Hf2SSe3 in P-3m1, P-3m1 order with 12% unlike pairs
functional: r²SCAN
remark: doubtful: it includes the strain energy of another functional's geometry
configurational energy (P3m1 ordering taken as zero): 2.457 meV per atom

InGaSb2 in Cc
functional: GGA-PBEsol
configurational energy (P3m1 ordering taken as zero): -4.999 meV per atom